Simulation summary

r2SCAN gives a neutral oxygen monovacancy in lithium zinc germanate (Li2ZnGeO4) in Pc (under oxygen-rich conditions) a formation enthalpy of 4.2 eV. r2SCAN gives a neutral oxygen monovacancy in orthorhombic SRO (under oxygen-rich conditions) a formation enthalpy of 4.0 eV. r2SCAN gives a neutral Ga vacancy in SrGaP in Pnma (Ga-rich) a formation enthalpy of 1.0 eV. r2SCAN gives a neutral oxygen monovacancy in zircon-type scandium arsenate (under oxygen-rich conditions) a formation enthalpy of 2.7 eV. r2SCAN gives a neutral gallium monovacancy in CaGaN in P4/nmm (under gallium-rich conditions) a formation enthalpy of 2.7 eV. r2SCAN predicts that a neutral nitrogen monovacancy in DyHf4N6 in C2/m (under nitrogen-rich conditions) has a formation enthalpy of 3.9 eV. r2SCAN gives a neutral Sn vacancy in YPt2Sn in P63/mmc (Sn-rich) a formation enthalpy of 2.7 eV. r2SCAN predicts that a neutral tantalum monovacancy in Ta3O6N in Cm (under tantalum-rich conditions) has a formation enthalpy of 10.8 eV. r2SCAN gives a neutral indium monovacancy in Y3InO6 in R-3 (under indium-rich conditions) a formation enthalpy of 9.0 eV. r2SCAN gives a neutral nitrogen monovacancy in CuHf6N4 in Cmcm (under nitrogen-rich conditions) a formation enthalpy of 3.7 eV. r²SCAN+U predicts that a neutral manganese monovacancy in YMnW2O8 in P-1 (under manganese-rich conditions) has a formation enthalpy of 1.4 eV. r2SCAN gives a neutral nitrogen monovacancy in HfMoN2 in Pnma (under nitrogen-rich conditions) a formation enthalpy of 2.4 eV.